{"formula": "RbKAuAs", "sg": "Ama2", "case": "(110) surface, 4.9 Å film", "xc": "HSE", "calculated minimum vertical band gap [eV]": 0.604}